When Ru substituting for Cu at the coincidence interface of Al-terminated θ-CuAl2(001) with two sheets of graphene (most stable site, one solute atom per 1.08 nm², matched at 3:20 surface cells, rotated by 15°, graphene strained by 3.5% and -0.4%) is calculated with r2SCAN+rVV10 (remark: an idealized interface, with no sites tried inside the graphene), the shortest Ru-Al distance from the solute is 2.46 Å, the shortest Ru-Cu distance from the solute is 2.55 Å, the Q_Bader(Ru solute) is -4.28 e and the Voronoi volume V_V of solute Ru is 13.7 Å³. When a surface Hf atom (bonded to 6 O, and to F of the adsorbate; 1.5 Å below the adsorbate-free surface's top heavy atom) beside reacted SiMe3F (split into C3H9Si (on O) and F (on Hf)) on hydroxylated monoclinic HfO2(-111), with 2.3 terminal OH and 2.3 bridging OH per nm² (coverage 0.76 per nm²) is calculated with HSE06 ΔSCF on r2SCAN+rVV10 geometries (remark: its lab check passed, but had no case like this; other products may be lower; less sure for a transition metal in a compound), the ΔBE(Hf 4f7/2) vs. the substrate peak is 0.13 eV. We ran r2SCAN on HSE06 geometries on a Hf–Ca defect pair (Hf_Al–Ca_Al) in corundum (Al2O3) (charge -1, spin 1/2, about C3 symmetry, nucleus: Hf with 6 O at 2.06 to 2.13 Å, part of the defect and with the most spin) (remark: hardly checked against measurements for such a metal; the orbital term is left out, and may be large; the isotropic part lacks core polarization) and found that its Hf-177 isotropic HFCC is 78.4 MHz and its axial part (A∥ − A_iso)/2 of the ¹⁷⁷Hf hyperfine tensor is 8.89 MHz. We ran LAK on r2SCAN geometries on an O atom (bonded to 3 In and 1 Zn; 3.78 Å from the defect) at interstitial H (charge -1; as H on metal; nearest metals In at 1.8 Å, In at 1.8 Å, In at 3.2 Å, In at 3.5 Å and In at 3.6 Å) in amorphous In-Zn oxide (In:Zn = 2:1) (remark: such values missed their lab check; a learned potential made the glass; usually not the lowest form at this charge; includes a lasting rearrangement of the glass; the sign means little, as η is near 1) and found that its NQCC C_Q for ¹⁷O is 1.87 MHz. When a short-circuited TiN(111)/ZrO2(001)/TiN(111) capacitor with a polar Pca2_1 film and Ti-terminated electrodes (8 cation planes thick, rock-salt TiN strained to fit the film, abrupt single-domain model, polarization counted from cubic fluorite, with 1/2 H added for each outermost cation at its top interface, polarized toward the top interface) is calculated with spin-polarized r2SCAN+rVV10 on geometries relaxed without spin (remark: not checked against measurements; includes any change in the interface's reconstruction), the uncorrected E_add(H) relative to the stoichiometric interface and H2 at 0 K is -0.94 eV per H added. When a freestanding (10-10)-oriented film of wurtzite AlN (P63mc, 6 cation layers thick) (3×2 cell, bare, doped with 1 Lu for Al per 92 Å² cell, dopants in the outermost cation layer) is calculated with r2SCAN+rVV10 (remark: this method missed its lab check), the E_seg(Lu) vs. slab center, negative means segregation is favored is -1.612 eV per Lu. We ran HSE on an Y–N defect pair (Y_La–N_O) in hexagonal La2O3 (charge 0, spin 1/2, on the O site with 6 La at a mean 2.73 Å, about Cs symmetry, nucleus: N with 1 Y at 2.69 Å, 5 La at 2.71 to 2.87 Å and 2 O at 3.05 Å, part of the defect and with the most spin) and found that its nitrogen-14 hyperfine interaction tensor eigenvalue closest to zero is -22.4 MHz, its intermediate-magnitude principal value of the ¹⁴N hyperfine tensor is -22.4 MHz, its A(¹⁴N) principal value (largest in magnitude) is 84.7 MHz and its core-polarization correction to the ¹⁴N Fermi-contact hyperfine coupling is -37.8 MHz. When the Si interstitial in MoC (molybdenum carbide) [P-6m2] is calculated with r²SCAN (remark: not checked against measurements), the E_sol(Si) vs. bulk Si is 4.50 eV.